At the transition-state theory on optB88-vdW//r2SCAN+rVV10 (no better than guessing on published processes) level, the initial uptake of bis(cyclopentadienyl)cobalt after the inhibitor acetylacetone (enol) (100 Pa; a full layer wherever it stays) on pair of bare Co(0001) and, as its reference, amorphous SiO2 with 4.1 OH/nm² (gas-phase precursor at a pressure of 10 Pa) (remark: r2SCAN+rVV10 missed its lab check on sticking probabilities; first steps on ideal surfaces, not a film's selectivity; one patch of a glass that a learned potential made; the slab has a lower form; this approach missed its lab check on selectivity; uptake on Co(0001) may be too high) shows a decadic logarithm of the uptake rate ratio r(Co(0001))/r(SiO2) at 150 °C of -18.7, a decadic logarithm of the uptake rate ratio r(Co(0001))/r(SiO2) at 250 °C of -16.3 and a decadic logarithm of the uptake rate ratio r(Co(0001))/r(SiO2) at 350 °C of -14.7.